As measured, Ba2OTe (P4/nmm) has an optical gap of 3.0 eV (approximate value). Calculations on Ba<sub>2</sub>OTe (P4/nmm, no. 129) with SCAN0 yield a calculated band-gap energy of 3.53 eV.

Calculations on Y<sub>2</sub>AuMg intermetallic (Fm-3m, no. 225) (+2% biaxial strain in the (111) plane, other dimensions held) with HSE06 yield a calculated band-gap energy of 0.00 eV.

Measurements on unstrained NbS2 (phase not stated) find a band gap of 0 eV (a metal, no gap). Calculations on 1T-NbS2 (P-3m1) (-1.5% uniaxial strain along [0001]) with mBEEF yield a calculated band-gap energy of 0.00 eV.

With DD-RSH-CAM, we obtain for C4H6Cl10Si4 (P-1) (at 8 GPa) a calculated band-gap energy of 7.38 eV.

With HSE06, we obtain for Li2Ti3TaO8 (P4332) a calculated band-gap energy of 0.00 eV.

Calculations on wolframite-type indium vanadate (P2/c, no. 13) (+1.6% biaxial strain in the (001) plane) with HLE17 yield a calculated band-gap energy of 1.64 eV.

Calculations on Cr3MnSe8 (R-3m) (-4.5% biaxial strain in the (0001) plane) with LDA yield a calculated band-gap energy of 0.00 eV.

With LAK, we obtain for Cu<sub>4</sub>Ag<sub>3</sub>Sn<sub>3</sub> intermetallic (P3m1, no. 156) (on the lattice of Cu4In3Sn3) a calculated band-gap energy of 0.00 eV.